Simulation summary

When Ba$_{4}$SrF$_{10}$(312) surface (#87) (terminated by Ba$_{4}$SrF$_{10}$ over Ba$_{4}$SrF$_{10}$, from the bulk band edges) is calculated with hybrid DFT (HSE06), the electron affinity is -0.55 eV. When a tin substitutional on gallium in Ga$_{2}$Si$_{2}$O$_{7}$ (#14) is calculated with r2SCAN with HSE06 band edges, the unpaired electron number in the q = +1 state is 0.00, the unpaired electron number in the q = 0 state is 1 and the unpaired electron number in the q = -1 state is 0.00. We ran hybrid DFT (HSE06) on Al on Zn's site in MgCdZn2Te4 (I-42m) and found that its (0/+) charge transition level above the VBM is 2.22 eV and its (0/+) charge transition level below the CBM is 0.02 eV. When ScMoO$_{4}$(011) surface (#60) (terminated by O over O and 2 O, from the bulk band edges) is calculated with r2SCAN+U, the ionization potential (IP) is 5.81 eV. We ran r2SCAN with HSE06 band edges on a vacancy on the oxygen sublattice in Y$_{4}$Hf$_{3}$O$_{12}$ (#2) (2i site at (0.33, 0.42, 0.53), under the growth conditions most favorable for the defect) (remark: further charges may be stable) and found that its formation energy for E$_{F}$ in the middle of the band gap is -0.88 eV. When the tungsten-strontium pair (W$_\text{Hf}$–Sr$_\text{Hf}$) in HfZrO$_{4}$ (#7) (chemically ordered alloy) is calculated with hybrid DFT (HSE06) (remark: the host may rearrange around Sr_Hf–W_Hf(+2)), the metastable (+/2+) charge transition level above the VBM is 1.16 eV and the metastable (+/2+) charge transition level below the CBM is 4.42 eV. We ran DFT (r2SCAN) on the (110) surface of Pd2PbBi (Cm) (ending in Bi over Pd) and found that its vacuum work function is 4.31 eV. We ran DFT (r2SCAN) on Nb$_{2}$RuPdSn$_{2}$(001) surface (#122) (terminated by a half-occupied layer of RuPd over Nb$_{2}$Sn$_{2}$) and found that its vacuum work function is 3.91 eV. When the random-alloy phase of ZnO$_{0.979}$Te$_{0.021}$ (#186) is calculated with hybrid DFT (HSE06), the calculated E$_{g}$ (with SOC) is 1.71 eV. We ran hybrid DFT (HSE06) on B on Si's site next to Si on N's site in β-Si3N4 (P63/m) (remark: B_Si–Si_N can rearrange into a lower defect) and found that its net spin moment at charge +2 is 0 μ_B and its net spin moment at charge +1 is 1 μ_B. We ran r2SCAN+rVV10 with HSE06 band edges on Tm on Ag's site in chalcopyrite AgGaSe2 (I-42d) (in the growth that favours it most) (remark: further charges may be stable) and found that its E$_{form}$ at the VBM (q = +2) is 0.36 eV, its E$_{form}$ at the VBM (q = +1) is 1.74 eV and its E$_{form}$ at the VBM (q = 0) is 3.17 eV. When sulfur diffusing interstitially in SiO$_{2}$ (α-quartz, doubly negative) is calculated with hybrid DFT (HSE06) (remark: this method missed its lab check), the migration energy E$_{m}$ parallel to [0 0 1] is 0.51 eV. We ran r2SCAN+rVV10 with HSE06 band edges on a fluorine substitutional on selenium in Mg$_{2}$Ga$_{2}$SeS$_{4}$ (#164) and found that its (0/+) charge transition level above the VBM is 1.31 eV and its (0/+) charge transition level below the CBM is 0.03 eV. When the nitrogen-fluorine pair (N$_\text{O}$–F$_\text{O}$) in anatase (TiO$_{2}$) is calculated with hybrid DFT (HSE06) (remark: F_O–N_O(+8) may not be converged; shallow levels aren't counted), the upper limit of the stable charge-state range is 8 e. When a vacancy on the strontium sublattice in SrLaGaO$_{4}$ (#107) is calculated with r2SCAN with HSE06 band edges (remark: further charges may be stable), the zero-phonon transition energy for electron capture by the q = -1 defect is 3.38 eV, the relaxation energy for electron capture in charge state -1 is 1.35 eV, the average phonon energy for electron capture in charge state -1 is 38 meV, the lower bound on the electron–phonon coupling strength (Huang–Rhys S) for electron capture at defect charge -1 is 35.7, the classical NMP barrier (e⁻ capture, initial charge state -1) is 0.76 eV and the photoluminescence peak energy for radiative recombination of a conduction-band electron with the defect in charge state -1 is 2.03 eV. When a sodium-on-praseodymium antisite in NaPrO$_{2}$ (#141) is calculated with hybrid DFT (HSE06) (remark: further charges may be stable; 4f levels left out), the (2−/0) charge transition level above the VBM is 1.01 eV and the (2−/0) charge transition level below the CBM is 3.73 eV. We ran DFT (r2SCAN) on Cl on Se's site next to a vacancy of Se in zinc-blende ZnSe (F-43m) (remark: the host may rearrange around Cl_Se–v_Se(0); the host may rearrange around Cl_Se–v_Se(-1)) and found that its metastable (−/0) charge transition level above the VBM is 1.53 eV. We ran DFT (r2SCAN) on the (310) surface of ZnBe3Se4 (P-43m) (ending in Zn (out of ZnBeSe2) over Se (out of Be2Se2), ZnBeSe (out of ZnBeSe2), BeSe2 (out of Be2Se2) and ZnBeSe2, from the bulk band edges) and found that its electron affinity is 2.12 eV. We ran DFT (r2SCAN) on MgGa$_{2}$V$_{3}$O$_{8}$(110) surface (#12) (terminated by V over Ga, from the bulk band edges) and found that its electron affinity is 3.92 eV. When a vacancy on the sulfur sublattice in enargite-type Cu$_{3}$PS$_{4}$ (Wyckoff site 4b, x = 0.24, y = 0.67, z = 0.62, growth conditions minimizing the defect formation energy) is calculated with r2SCAN with HSE06 band edges (remark: further charges may be stable), the E$_{form}$ at the VBM (q = 0) is 1.25 eV. When Nb$_{2}$CAs MAX phase(10$\bar{1}$1) surface (terminated by As over Nb and C) is calculated with DFT (r2SCAN), the vacuum work function is 4.40 eV. When a vacancy on the aluminum sublattice in K$_{3}$AlP$_{2}$ (#2) (2i site at (0.35, 0.22, 0.57), under the growth conditions most favorable for the defect) is calculated with r2SCAN+rVV10 with HSE06 band edges (remark: further charges may be stable), the E$_{form}$ at the VBM (q = +1) is 0.56 eV, the E$_{form}$ at the VBM (q = 0) is 1.39 eV, the E$_{form}$ at the VBM (q = -1) is 1.98 eV, the E$_{form}$ at the VBM (q = -2) is 3.35 eV and the E$_{form}$ at the VBM (q = -3) is 4.71 eV. We ran r2SCAN+rVV10 on AgTe$_{2}$Se(110) surface (#107) (terminated by AgTe$_{2}$Se over AgTe$_{2}$Se) and found that its vacuum work function is 4.98 eV. We ran DFT (r2SCAN) on Mg$_{4}$TiN$_{4}$($\bar{2}$21) surface (#2) (terminated by Mg$_{4}$TiN$_{4}$ over Mg$_{4}$TiN$_{4}$) and found that its surface energy is 2.08 J m-2.